Calculated properties

Ti2ZrHfS4Se4 (C2/m)
functional: r2SCAN+D3(BJ)
cell parameter a: 11.94 Å
cell length b: 7.183 Å
length of lattice vector c: 8.573 Å
volumetric mass density: 5.036 g/cm³
mean nearest-neighbour (NN) spacing: 2.504 Å
β (conventional cell): 133.4 °

C4H6N4O3Te2 (P-1)
functional: rVV10
orientationally averaged effective hole mass (harmonic average): 2.921 m_0